Simulation summary

When LaTh2Se4 (Cmmm) is calculated with r2SCAN, the E_f is -1.97 eV/atom.
When tetragonal Tl2SrF4 (I4/mmm, No. 139) is calculated with vdW-DF-cx, the total magnetic moment per atom is 0.00 Bohr magnetons per atom.